According to r2SCAN+rVV10, a freestanding (100)-oriented tetragonal HfO2 (P42/nmc) thin film with a thickness of 8 cation layers (indexed on a 3.6 × 3.6 × 5.2 Å cell, at -3% biaxial strain, bare) (remark: not checked against measurements; the film left that phase as it relaxed, and what it became depends on the search) has a surface excess stress per side of the slab, parallel to the 5.00 Å cell axis (negative if compressive) of 4.66 N/m, an excess stress per surface transverse to the 5.00 Å cell edge (positive values tensile) of 17.73 N/m and an absolute in-plane excess shear stress per surface parallel to the 5.00 Å cell edge of 0.01 N/m.

According to HSE06 hybrid DFT, the carbon–boron complex (C_i–B_Si) in 4H-SiC (4H polytype, charge 0, spin 1/2, on the hexagonal site of Si, about Cs symmetry, nucleus: B with 3 C at 1.46 to 1.58 Å, part of the defect, 1.46 Å from the atom with the most spin) has an e²qQ/h for ¹¹B of 5.33 MHz, a quadrupole asymmetry parameter of 0.23, a net spin within the atom's Voronoi cell of -0.005 electrons, a s-orbital spin population in the atom's PAW sphere of -0.005 electrons and a N_p↑ − N_p↓ in the atom's PAW sphere of -0.012 electrons.

At the r2SCAN on r2SCAN+rVV10 geometries level, a Zr atom (in C7H11NZr; bonded to N and 5 C, and to 2 O of the surface) of the adsorbed product of the step O-H* + O-Zr(C5H5)(NMe2)2* → (O)2Zr(C5H5)(NMe2)* + HNMe2 (earlier: ZrCp(NMe2)3 binds at O-H and loses NMe2 as HNMe2) on amorphous SiO2 surface with OH at an areal density of 4.1 nm⁻² (coverage 0.69 per nm²) (remark: one small patch, and a learned potential made the glass; the surface is metastable, as it has a lower form; the product may have lower forms) shows a ground-state Bader charge of Zr of 2.42 e, a Bader charge on Zr in the core-hole state, including the charge of the hole of 2.34 e and an increase in the adsorbate's Bader electron population with the core hole (an overestimate of the charge transfer) of 0.37.

At the optB88-vdW//rev-vdW-DF2 level, the elementary step cyclo[CH(SiCl2)CHCHCHCH]* → C5H5* + SiCl2* on hexagonal MoSi2(10-11) (Si termination) (remark: not checked against measurements) shows a ΔE_r (each adsorbed species calculated separately) of 0.40 eV.

According to LAK + Boltzmann transport with a constant mean free path, inverse perovskite Sc3AlC (r2SCAN structure) (remark: the same calculation in r2SCAN missed its lab check) has a n_H(295 K) from the magnitude of the mean Hall coefficient of 0.0659 ×10²² cm⁻³ and a μ_H/λ at 295 K (mean free path λ in nm) of 6.37 cm² V⁻¹ s⁻¹.

At the HSE06 hybrid DFT level, interstitial O near the interface of SiO2 on Si3N4 (2.9 Å into the amorphous Si3N4 from interface 1, bonded to 2 Si at charge +1, bonded to 2 Si at charge -2) (remark: one site in one model) shows an integrated spin density in charge state +1 of 1 μ_B, a shortest interatomic distance from the O atom to a bonded neighbour, Si, charge state +1 of 1.601 Å, an intrinsic atomic orbital (IAO) partial charge of O in charge state +1 of -0.89 e and a largest local magnetic moment by Hirshfeld analysis, on N, charge state +1 of 0.41 μ_B.

At the rev-vdW-DF2 level, SiCl2(ads) → SiCl(ads) + Cl(ads) on Rh(111) at a Si precoverage of 15.9 nm⁻² (1.01 nm² cell) (remark: this method missed its lab check on clean surfaces' barriers) shows a barrier height from the adsorbed reactant to the transition state of 0.39 eV, an E_TS − E(separately adsorbed products) of 0.20 eV, a transition-state energy referenced to the vapor-phase reactant of -1.38 eV and a transition-state destabilisation relative to the clean surface, both energies referenced to the gas (positive = less stable) of 1.92 eV.

At the HSE06 on r2SCAN geometries level, an O atom (bonded to 2 Ga and 2 Zn; 2.89 Å from the defect) at an O vacancy holding one H (charge -1; as H on metal; the missing O was bonded to 2 Ga and 2 Zn; nearest metals Zn at 1.9 Å, Ga at 2.1 Å, Ga at 2.1 Å, Zn at 2.2 Å and Zn at 3.2 Å) in amorphous GaZnO_x (Ga/Zn = 1/1) (remark: such values missed their lab check; a learned potential made the glass; metals trap two of the electrons, and in HSE06 such forms are almost never as stable as charge +1; the sign means little, as η is near 1) shows a ¹⁷O quadrupolar coupling constant C_Q of -3.34 MHz.

At the HSE06 ΔSCF on r2SCAN geometries level, C on Si's site next to P on Si's site in β-Si3N4 (space group P63/m) (charge +1, atom: N with 1 P at 1.55 Å and 1 Si at 1.67 Å, 1.5 Å from the defect) (remark: such values missed their lab check) shows a ΔE_B(N 1s) relative to the same site in the perfect lattice of -0.73 eV and a N 1s BE shift referenced to the mean over N sites in the pristine host of -1.03 eV.

According to optB88-vdW//r2SCAN+rVV10, the reaction Mo(CO)6 → Mo(CO)5* + CO* at a full inhibitor layer of aniline (bound by aniline → C6H6N* + ½ H2; 2.0 per nm²), less one molecule per cell, on bare W(110) (1.48 nm² cell) (remark: not checked against measurements; from a constrained structure, not a true saddle; other bonds change too) has an apparent activation energy relative to the separated reactants of -4.96 eV and a shift of the transition-state energy by the inhibitor, inhibited less uninhibited surface, each at its best site of -0.46 eV.

According to r2SCAN with semicore states, an In atom (bonded to 5 O at 2.03 to 2.44 Å) in amorphous In-Ga-Zn oxide (In:Ga:Zn = 3:2:1) (defect-free, quenched sample 2) (remark: such values missed their lab check, which had only other elements; a learned potential made the glass) has a ¹¹⁵In quadrupolar coupling constant C_Q of -289 MHz.

According to ωB97M-V//r2SCAN+rVV10, the reaction [C4H10O3P]* + Mo(cht)(CO)3 → [C4H10O3P]Mo(cht)(CO)2* + CO (Mo(cht)(CO)3 = tricarbonyl(cycloheptatriene)molybdenum) at a full inhibitor layer of butylphosphonic acid (bound by BuPO3H2 + OH* → PC4H10O3* + H2O; 5.4 per nm²), less one molecule per cell, on a-Al2O3 slab with 7.2 surface OH per nm² (1.11 nm² cell) (remark: not checked against measurements; one patch of a glass that a learned potential made; the reference layer relaxed to a lower form; the separated products may be too high; the slab has a lower form) has a reaction energy between isolated reactants and isolated products of 1.42 eV.

At the r2SCAN+rVV10 level, a full inhibitor layer of aniline (bound by aniline → C6H6N* + H*, opening a bond of the surface) on Si0.5Ge0.5(100)-(2×1) with the dangling bond of each dimer atom saturated by one H (1.22 nm² cell, 3.3 molecules per nm²) (remark: this layer may not form) shows a slab E_HOMO (vacuum level = 0) of -4.85 eV and a LUMO energy of the slab relative to the vacuum level of -3.19 eV.

According to PBEsol on HSE06 geometries, the chromium–boron complex (Cr_i–B_Si) in diamond cubic Si (space group Fd-3m, #227) (charge 0, spin 5/2, about C3v symmetry, nucleus: Si with 4 Si at 2.35 to 2.36 Å, 4.61 Å from the atom with the most spin, mean of 3 alike) (remark: the isotropic part lacks core polarization) has an A_iso(²⁹Si) of -4.49 MHz and an A_dip(²⁹Si) (A∥ = A_iso + 2A_dip) of -0.20 MHz.

At the a collision-limit estimate on ωB97M-V//PBE0-D3(BJ) with Lindemann falloff level, the gas-phase reaction cyclo[C(CH3)(SiCl3)CHCHCHCH] → cyclo[C(SiCl3)CHCHCHCH] + CH3 (remark: not checked against measurements) shows a lg(k_upper / s⁻¹) at 300 °C, 100 Pa of N2 of -7.8.

According to rev-vdW-DF2, the reaction CH3C* → CH2C* + H* on Si-terminated TiSi(210) (axes b < c < a) (remark: this method missed its lab check) has a barrier height from the adsorbed reactant to the transition state of 0.61 eV.

At the a collision-limit estimate on ωB97M(2)//PBE0-D3(BJ) level, the gas-phase reaction BCl2(NC4H8) → BCl2 + NC4H8 (NC4H8: pyrrolidino) (remark: not checked against measurements) shows a log10 of an upper bound on the high-pressure rate constant in s⁻¹ at 200 °C of -39.0, a log10 of an upper bound on the high-pressure rate constant in s⁻¹ at 300 °C of -28.7 and a log10 of an upper bound on the high-pressure rate constant in s⁻¹ at 400 °C of -21.5.

At the LAK on r2SCAN geometries level, hexagonal ZnO (P63mc) in which In substitutes for 1.39% of the Zn (dopant concentration 5.9×10²⁰ cm⁻³) (periodic array of neutral dopants, at the undoped r2SCAN lattice, no spin-orbit coupling) (remark: the same calculation in HSE06 missed its lab check) shows a calculated doping-induced change in the separation of the host-like conduction and valence band edges of -0.065 eV.

At the HISS level, interstitial H near the interface of pseudomorphic Si0.5Ge0.5 on Si(001) (8.1 Å into the Si0.5Ge0.5 from interface 1, bonded to 1 Ge + 1 Si at charge +1, bonded to 1 Si at charge -1) (remark: one site in one model; the same calculation in HSE06 missed its lab check) shows an effective correlation energy U (negative for negative-U behavior), charge state 0 of -0.75 eV.

According to HSE06 ΔSCF on r2SCAN+rVV10 geometries, a Cl atom (in AlCl2; bonded to Al) of the adsorbed product of the step O-H* + AlCl3 → O-AlCl2* + HCl on hydroxyl-terminated wurtzite ZnO(0001) with bridging OH at a surface density of 5.6 nm⁻² (coverage 0.92 per nm²) (remark: not checked against measurements; the slab has an unscreened polarization field; the product may have lower forms) has a Cl 2p3/2 core-level shift (CLS) from the line of Cl bound to Al in gas-phase AlCl3 of -3.97 eV.

According to LAK on r2SCAN geometries, an H atom (neighbours Ga at 1.67 Å (which has 3 O), Zn at 1.69 Å (3 O); nearest O at 2.48 and 2.51 Å; H at 2.27 Å) at an O vacancy holding two H (charge 0; as two H on metals; the missing O was bonded to 3 In and 1 Ga; nearest metals Ga at 1.7 Å, In at 2.1 Å, In at 2.3 Å, In at 2.6 Å and Zn at 3.4 Å) in InGaZnO4 (amorphous) (remark: such values missed their lab check, which had only other elements; a learned potential made the glass) has a ²H NMR quadrupolar coupling parameter C_Q of 0.098 MHz and a η (EFG) of 0.03.

At the HISS level, missing O atom near the interface of a GeO2 film on Ge(001) (4.9 Å into the amorphous GeO2 from interface 2, at a site bonded to 2 Ge) (remark: one site in one model; the same calculation in HSE06 missed its lab check) shows an effective correlation energy U (negative for negative-U behavior), charge state -1 of -1.08 eV.

According to RPBE//rev-vdW-DF2, CH3NCH/Al3Ti(110) (Al-terminated) (remark: the same calculation in rev-vdW-DF2 missed its lab check) has a formation energy E_f with respect to gaseous CH4, NH3 and H2 of 3.20 eV.

At the ωB97M-V//r2SCAN+rVV10 level, the reaction Zr(py)2* + 4 F* → Zr vacancy + ZrF4(py)2(g) (py = pyridine) at a top Zr atom (originally bonded to already come out onto the surface, 6.4 Å from its site, and has 6 F) on fluorinated (-111) surface of monoclinic ZrO2 with 18.0 F atoms per nm² (in a rebuilt form of the surface, 1.33 nm² cell) (remark: not checked against measurements; crowded by its periodic images; includes a rearrangement of the surface; the surface has many rebuilt forms, and lower ones may exist; the surface is metastable, as it has a lower form) shows an energy change on desorption of the etch product of 4.02 eV.